PET-OMat-S (machine-learned potential) run on TiMn3 (P3m1), neutral Mn vacancy (site 1 of 5), 36-atom cell, Mn-rich finished: formation energy E_f = 3.0 eV
PET-OMat-S (machine-learned potential) run on orthorhombic ordered Mg2RuAl0.75In0.25 (Imm2) finished: volume = 18 Å³ per atom